First-principles data

Q: What does LAK on r2SCAN geometries give for tin-doped α-Ga2O3, R-3c, with Sn substituting for 1.56% of the Ga atoms (6.5×10²⁰ /cm³) (non-SOC calculation, ordered array of neutral impurities, host at its undoped r2SCAN lattice constants) (remark: not checked against measurements)?
A: The valence-band shift ΔEv relative to the undoped crystal, aligned at the host cores is -0.026 eV, the spectral weight retained by the valence band edge is 98 %, the Sn character of the VBM is 0.1 %, the CBM shift upon doping, with host-core alignment is -0.064 eV, the conduction-band-edge spectral weight after doping is 99 % and the fraction of the conduction band edge state on tin is 2.2 %.

Q: What does LAK on r2SCAN geometries give for MgZnO2, Pmc2₁ phase, with 12.5% of Zn replaced by Al (2.6 × 10^21 cm^-3) (periodically doped ordered alloy, neutral impurities, r2SCAN cell parameters from before doping, excluding SOC) (remark: not checked against measurements)?
A: The valence-band shift ΔEv relative to the undoped crystal, aligned at the host cores is -0.092 eV, the spectral weight retained by the valence band edge is 78 %, the Al character of the VBM is 0.1 %, the CBM shift upon doping, with host-core alignment is -0.075 eV, the conduction-band-edge spectral weight after doping is 99 % and the fraction of the conduction band edge state on aluminum is 2.4 %.

Q: What does r²SCAN give for rhombohedral (R3m) InGaZnO4 in which 4% of the Zn is replaced by Sn ([Sn] = 4.9×10²⁰ cm⁻³) (gallium and zinc occupying different crystal layers, neutral dopant superlattice, r2SCAN cell parameters of the undoped host, SOC excluded) (remark: not checked against measurements)?
A: The valence-band shift ΔEv relative to the undoped crystal, aligned at the host cores is -0.028 eV, the spectral weight retained by the valence band edge is 88 %, the Sn character of the VBM is 0.0 %, the CBM shift upon doping, with host-core alignment is -0.116 eV, the conduction-band-edge spectral weight after doping is 96 % and the fraction of the conduction band edge state on tin is 2.3 %.

Task: estimate the LAK on r2SCAN geometries result for 4H-SiC (space group P6₃mc) in which Se replaces 2.78% of the C atoms (1.3×10²¹ cm⁻³) (neutral dopants in a periodic supercell, hexagonal site with 4 Si neighbours, lattice fixed at the undoped host's r2SCAN values, site symmetry m, without spin-orbit coupling) (remark: not checked against measurements; another form is close in energy, and other methods may prefer it).
Answer: valence-band shift ΔEv relative to the undoped crystal, aligned at the host cores 0.009 eV, spectral weight retained by the valence band edge 91 % and Se character of the VBM 7.3 %